DFT results

Calculations on OH on Sb's site in free-standing monolayer antimonene (buckled honeycomb) with rev-vdW-DF2 (remark: depends on the cell's size; not checked against measurements) yield a formation energy when neutral (from O2 gas, H2 gas and solid Sb) of -1.23 eV and a neutral formation energy with μ_Sb from the monolayer itself and the rest from the elements of -1.03 eV.